Simulation summary

Task: estimate the r²SCAN+rVV10 result for KAsO2 in Pbcm.
Answer: G 18 GPa and Young's modulus of elasticity 45 GPa

Task: estimate the DFT-r2SCAN result for K2C2 in Pnma.
Answer: energy above the convex hull of competing phases 180 meV atom⁻¹